Calculated properties

AgPb$_{4}$ (Ccce, no. 68) by DFT-LDA -> mean density of states in a window of roughly ±0.4 eV centred on E$_{F}$ 0.479 states/eV per atom
NbO (Pm$\bar{3}$m, no. 221) by BEEF-vdW -> mean density of states in a window of roughly ±0.4 eV centred on E$_{F}$ 0.409 states/eV per atom
ZrSb (Cmcm, no. 63), neutral zirconium vacancy (VZr) (10-fold site), supercell of 36 atoms by DFT (r2SCAN) -> mean density of states in a window of roughly ±0.4 eV centred on E$_{F}$ 0.594 states/eV per atom
Pt$_{2}$Sn$_{3}$ (P6$_{3}$/mmc, no. 194), lead substitutional on platinum (PbPt), doped with 25% lead by TM -> mean density of states in a window of roughly ±0.4 eV centred on E$_{F}$ 0.401 states/eV per atom
Ba$_{5}$Sr$_{2}$Ca$_{5}$ (C2/m, no. 12), scandium substitutional on strontium (ScSr), sublattice concentration 1/6 by DFT (r2SCAN) -> mean density of states in a window of roughly ±0.4 eV centred on E$_{F}$ 1.413 states/eV per atom
Mo$_{2}$SnSe$_{6}$ (Cm, no. 8), neutral interstitial molybdenum (Mo$_\text{i}$), supercell of 27 atoms by hybrid DFT (HSE06) (remark: doubtful: the average over energy may be far from the value at the Fermi level itself, and can even change the other way) -> mean density of states in a window of roughly ±0.4 eV centred on E$_{F}$ 0.123 states/eV per atom
VPd$_{5}$As (P4/mmm, no. 123), tin substitutional on arsenic (Sn$_\text{As}$), sublattice concentration 1/4 by DFT (PBEsol) -> mean density of states in a window of roughly ±0.4 eV centred on E$_{F}$ 0.747 states/eV per atom, spin polarization near E$_{F}$ 63.69 %, total spin magnetic moment of the cell 6.721 μB, largest local magnetic moment (spin contribution) 1.542 μB
Nb2MoSi2 (P4/mbm) by DFT (PBEsol) -> mean density of states in a window of roughly ±0.4 eV centred on E$_{F}$ 0.629 states/eV per atom